Calculated properties

| compound | space group | case | functional | remark | result |
|---|---|---|---|---|---|
| Hf(N(CH3)2)N adsorbed on Hf/N-terminated HfN(100) | - | - | r²SCAN+rVV10//rev-vdW-DF2 | the same calculation in rev-vdW-DF2 missed its lab check; the program warned about an electronic state | reaction energy to form it from solid hafnium and gaseous CH$_4$, NH$_3$ and H$_2$ 0.29 eV |
| gaseous SiCpCl2 | - | name: dichloro(cyclopentadienyl)silicon | binary-encounter-Bethe (BEB) theory on Hartree-Fock orbitals with an ωB97M-V threshold | not checked against measurements | electron-impact ionisation rate coefficient for Maxwellian electrons at kT = 2 eV 6.5e-16 m³/s; electron-impact ionisation rate coefficient for Maxwellian electrons at kT = 3 eV 4.5e-15 m³/s; electron-impact ionisation rate coefficient for Maxwellian electrons at kT = 5 eV 2.7e-14 m³/s; electron-impact ionisation rate coefficient for Maxwellian electrons at kT = 10 eV 1.4e-13 m³/s |
| gas-phase dissociation GaMe(NH2) → GaMe + NH2 | - | - | B2GP-PLYP-D3(BJ)//ωB97X-D3(BJ) | not checked against measurements | 0 K bond dissociation energy 2.13 eV |
| aqueous [Ru(C$_2$O$_4$)(OH)(H$_2$O)$_3$] complex | - | octahedral, doublet, ligand bound by 2 carboxyl O; ligand, in any protonation state: oxalate | B3LYP-D4/C-PCM with 12 explicit outer waters | - | ⟨r(Ru–O_carboxyl)⟩ 2.048 angstrom; average Ru–OH bond length 1.954 angstrom; average Ru–O distance to the coordinated water molecules 2.102 angstrom; number of H-bonds donated by the solute to the outer waters 7; H-bond count with outer waters (solute as acceptor) 4 |
| Si-F bond breaking in Si(OH)$_3$-F (etch species: OH⁻, solvent: water) | - | 3 additional explicit H₂O, etchant at 1 mol L⁻¹, associative reaction path | LC-ωPBE-D3(BJ)/SMD//B3LYP-D4 | this method missed its lab check | ΔG‡ at 25 °C (maximum rise in G from the reactants or any prior minimum) 47.7 kJ/mol; log10 of the per-bond transition state theory rate in s⁻¹ at 25 °C in 1 M etchant 4.4 |
| aluminum nitride | - | H–C defect pair ($\mathrm{H_{i}}$–$\mathrm{C_{N}}$), charge +1, spin 1/2, about Cs symmetry, nucleus: N with 4 Al at 1.84 to 1.92 Å, 3.18 Å from the atom with the most spin | r²SCAN on HSE06 geometries | - | e²Qq/h (¹⁴N) 0.33 MHz; site spin magnetisation (Voronoi-cell integration) 0.051 electrons |
| (100) face of bcc tungsten carrying 8.1 N atoms/nm² annealed from a random as-deposited configuration | - | mean of 2 realizations, slab cross-section 161 Å² | PBEsol with spin–orbit coupling + Boltzmann transport | the same calculation in r2SCAN missed its lab check; the bare face reconstructs in this cell | 1 − p, with p the Fuchs specularity parameter (0 for specular reflection) 0.760; dρ/d(1/t) per surface in the thick-film limit 15.36 μΩ cm nm |
| SiC | F-43m | Lomer edge dislocation, Burgers vector 1/2⟨110⟩, line along ⟨110⟩, glide plane (001), core structure: 5/7 ring, dipole array with cores 15 Å apart | r²SCAN | not checked against measurements; the crystal between the cell's cores is strongly sheared | length of the most compressed Si-C bond, C core 1.79 angstrom; length of the most extended silicon–carbon bond at the carbon core 2.07 angstrom; C-C bond length at the C core 1.64 angstrom |
| isolated system of one neutral yttrium atom and one neutral palladium atom | - | lowest-energy state found, separate α and β spatial orbitals | scalar-relativistic Hartree-Fock | unlike r2SCAN's | net number of unpaired spins at a separation of 0.45 Å 5; net number of unpaired spins at a separation of 0.5 Å 3 |
| amorphous Si3N4 with 4.3 NH2 and 4.3 NH per nm² | - | tricarbonyl(trimethylenemethane)ruthenium adsorbed on a full inhibitor layer of methanesulfonic acid (bound by MeSO3H + NH2* → CH3SO3* + NH3; 3.4 per nm²), less one molecule per cell,, 1.16 nm² cell, gas at 10 Pa | transition-state theory on HSE06-D3(BJ)//r²SCAN+rVV10 | not checked against measurements; one patch of a glass that a learned potential made; the slab has a lower form; with estimated vibrations | log10 of the equilibrium fractional coverage by the intact molecule at 250 °C, ignoring reactions -7.6 |
| amorphous MoO$_3$ with an OH density of 4.1 nm⁻², as a model of native Mo oxide | - | reaction Hf(NMe2)4 → Hf(NMe2)3* + NMe2* (Hf(NMe2)4 = tetrakis(dimethylamido)hafnium), 1.46 nm² of surface per supercell | rev-vdW-DF2//r²SCAN+rVV10 | not checked against measurements; one patch of a glass that a learned potential made | ΔE, separated reactants → adsorbed products -2.74 eV |
| Cu | Fm-3m | free-standing 0.72 nm thick (100) film, 4 atomic layers, with 7.8 Cl atoms/nm² adsorbed in an ordered layer on the top face, 300 K, current along [011] | r²SCAN | not checked against measurements | Sharvin conductance per unit width 7.37 G₀/nm; area-normalized ballistic conductance 0.799 ×10¹⁵ S/m²; ballistic conductance per unit area relative to bulk 0.680; conductivity ratio σ/σ$_{bulk}$ assuming equal, constant relaxation times 0.460; ballistic conductance normalized to the clean-film value in the same crystallographic direction 0.651 |
| chlorine substituting for oxygen in amorphous indium gallium zinc oxide (In:Ga:Zn = 2:3:1) | - | Fermi energy set to the CBM, with respect to ½Cl$_2$ and ½O$_2$ | r²SCAN | a learned potential made the glass; not checked against measurements | formation energy spread (1σ) over sites at charge +1 0.41 eV |
| α-cristobalite SiO$_2$(101) slab terminated by 4.9 single Si–OH groups per nm² of surface | - | etch step (*O)3SiH + HCl(g) → (*O)2SiHCl + *OH (HCl breaking the Si-O back bond), simulation box with 1.63 nm² in-plane area | transition-state theory on HSE06-D3(BJ)//r²SCAN+rVV10 with a ωB97M-V cluster correction | r2SCAN+rVV10 missed its lab check on barriers | log10(r/s⁻¹) for barrier crossing per vacant site from the gas at 1 Torr and 25 °C -17.3; log10(r/s⁻¹) for barrier crossing per vacant site from the gas at 1 Torr and 250 °C -8.9; log10(r/s⁻¹) for barrier crossing per vacant site from the gas at 1 Torr and 600 °C -4.3; log10 k (k in s⁻¹, reaction from the adsorbed state, 25 °C) -15.0; log10 k (k in s⁻¹, reaction from the adsorbed state, 250 °C) -3.4; log10 k (k in s⁻¹, reaction from the adsorbed state, 600 °C) 2.8 |
| the reaction Co(Cp)* → Co(cyclo[CCHCHCHCH])* + H* on Co/Si-terminated CoSi(100) precovered with 13.7 Si per nm² | - | 1.17 nm² cell | rev-vdW-DF2 | the surface itself rearranges | stretched C-H bond length in the TS geometry (bond breaking) 1.49 angstrom; imaginary frequency of the transition state (magnitude, rigid slab) 1132 cm⁻¹; Bader charge on the adsorbate in the transition state (net) -0.98 e; E$_{ZPE}$(TS) − E$_{ZPE}$(IS) -0.19 eV |
| O_Al in the topmost plane of θ-CuAl$_2$(001) (Al termination) | - | relaxed O position: off-site | r²SCAN+rVV10 on rescaled rev-vdW-DF2 geometries | the same calculation in rev-vdW-DF2 missed its lab check on pure metals; metastable, as the impurity lies lower away from the site | substitution energy of O for Al (O referenced to gas-phase H$_2$O minus H$_2$, Al to solid Al) -0.85 eV; impurity segregation energy, E(this site) − E(same site type 4.7 Å deep) -0.28 eV |
| gas-phase dissociation GaMeF → GaMe + F | - | - | ωB97M-V//ωB97X-D3(BJ) | not checked against measurements | 0 K bond dissociation energy 3.97 eV |
| amorphous indium gallium zinc oxide with an atomic ratio of In:Ga:Zn = 1:4:1 | - | Ga atom (bonded to 4 O; 3.71 Å from the defect) at interstitial H (charge -1; as a hydroxyl; nearest metals Ga at 2.6 Å, In at 2.7 Å, In at 2.8 Å, In at 2.9 Å and Zn at 2.9 Å) | r²SCAN | not checked against measurements; a learned potential made the glass; metals trap two of the electrons, and in HSE06 such forms are almost never as stable as charge +1; includes a lasting rearrangement of the glass; without the cell's charged background, about 0.2 eV higher per unit of positive charge; with the core hole its sign may differ | initial-state Ga 1s core-level binding energy shift relative to the Ga average in the defect-free film -0.11 eV; Ga 1s BE shift (initial state only, same atom, defective minus pristine) 0.16 eV |
| orthorhombic tantalum(V) nitride | Cmcm | interstitial C atom ($\mathrm{C_{i}}$) | r²SCAN with HSE06 band edges | a lower state may be missing | zero-phonon line (ZPL) for hole capture at q = -2 1.67 eV; Franck–Condon relaxation energy on hole trapping by the -2 charge state 0.59 eV; average vibrational quantum for hole capture by a center of charge -2 55 meV; lower bound on the HR factor for hole capture at charge -2 10.8; classical barrier height E$_b$ for nonradiative h⁺ capture at q = -2 0.49 eV; spectral width of the emission at T = 300 K (h⁺ capture, initial q = -2) 0.48 eV |
| the gas-phase dissociation SeF2⁺ → SeF⁺ + F | - | - | ωB97M-V//ωB97X-D3(BJ) | not checked against measurements | reaction energy for dissociation at 0 K 3.50 eV |
| amorphous Ga-Zn oxide (Ga:Zn = 1:5) | - | O atom (bonded to 3 Zn at 1.90 to 1.94 Å) (the lower in coupling of 2 such), defect-free, quenched sample 1 | r²SCAN | such values missed their lab check; a learned potential made the glass; the sign means little, as η is near 1 | ¹⁷O quadrupole coupling C_Q (eQV_zz/h) -2.37 MHz; EFG asymmetry parameter η 0.99 |
| the reaction MoO2Cl2* → MoOCl2* + O* on Si-terminated tetragonal MoSi2(112) precovered with 8.1 Cl per nm² | - | 1.24 nm² cell | harmonic transition-state theory on r²SCAN+rVV10//rev-vdW-DF2 | the same calculation in rev-vdW-DF2 missed its lab check on clean surfaces' barriers; the layer has a lower arrangement that the search missed; the surface itself rearranges; the layer rearranges into a higher form than its reference, and a lower one may exist; may include a further rebuilding of the surface; may be too fast, as any rise to the separated fragments isn't counted | log10(reaction probability per collision from the gas) at 300 °C, site blocking by the layer ignored 0.0 |
| gas-phase dissociative ionization e⁻ + ZnEtPh → ZnEt⁺ + Ph + 2 e⁻ | - | - | B2GP-PLYP-D3(BJ)//ωB97X-D3(BJ) | not checked against measurements | minimum energy thermochemically required for the reaction at 0 K 10.45 eV |
| amorphous AlF$_3$ (a-AlF$_3$) | - | top Al atom (originally bonded to 5 F) carrying 2 CH3 (the surface has 2 F fewer), periodic surface cell, 1.39 nm² in area | r²SCAN+rVV10 | a state may be metastable; one site of one small amorphous model | net Bader charge on the Al atom 2.53 e; summed ligand Bader charge -1.48 e; displacement of the Al atom away from the surface 0.37 angstrom; shortest Al–surface bond length 1.83 angstrom; number of surface atoms still bonded to the Al atom 3 |
| cubic nickel monoaluminide | Pm-3m | (5 4 -1) facet, vicinal to (110), no surface reconstruction | GGA-PBEsol | not checked against measurements | WF 4.70 eV |
| RhH adsorbed on Rh(111) | - | - | r²SCAN+rVV10//rev-vdW-DF2 | the same calculation in rev-vdW-DF2 missed its lab check; the slab's lower magnetic state isn't used | energy of formation from Rh(s) and H$_2$(g) 0.94 eV |
| Al(CH$_3$)F$_2$/Mo(111) | - | - | RPBE//rev-vdW-DF2 | the same calculation in rev-vdW-DF2 missed its lab check | E$_{ads}$ (negative if bound) -2.14 eV; reaction energy to form it from solid aluminum and gaseous CH$_4$, HF and H$_2$ -4.02 eV |
| fluorine incorporated in place of oxygen in the amorphous InGaZnO$_4$ network | - | on O site, pre-defect bond distances 1.91 Å to Zn and 2.16/2.16/2.29 Å to In | HSE | a learned potential made the glass; not checked against measurements; one site in one model; includes a lasting rearrangement of the glass | (+/-) charge transition level below the CBM -1.06 eV |
| gas-phase ligand-exchange reaction IrH(CO)$_4$ + Al(CH$_3$)$_3$ → Ir(CH$_3$)(CO)$_4$ + AlH(CH$_3$)$_2$ | - | - | CCSD(T)//ωB97X-D3(BJ) | not checked against measurements | enthalpy change of the reaction at 298 K 69.7 kJ/mol |
| bare Si(100), with buckled dimers (p(2×2)) | - | C atom (in CH3In; bonded to 3 H and In) of reacted InMe3 (split into CH3In (on Si) and 2 × CH3 (on Si)), coverage 0.85 per nm² | r²SCAN on r²SCAN+rVV10 geometries | other products may be lower | Bader charge on C in the ground state -0.40 e; C Bader charge (core-hole state, incl. hole charge) -1.20 e; Bader electron gain ΔN of the adsorbate in response to core ionization (overestimates the transferred charge) 0.48 |
| clean IrO$_2$(110) | - | etch step Cl2(g) → 2 Cl (each on 1 Ir) (Cl2 breaking its Cl-Cl bond), periodic surface cell, 1.20 nm² in area | RPBE//r²SCAN+rVV10 | not checked against measurements; the saddle may be that of another motion | activation energy E$_a$, referenced to the adsorbed state 0.08 eV; energy of the TS referenced to the separated reactants -0.65 eV |
| S-site Cl in free-standing 1T-SnS$_2$ single layer | - | - | HSE | a shallow level, mostly set by the cell's size; depends on the cell's size; such values missed their lab check | (+/0) charge transition level above the VBM 2.09 eV; (+/0) charge transition level below the CBM 0.43 eV; defect level ε(+1/0) with respect to the vacuum level -5.35 eV |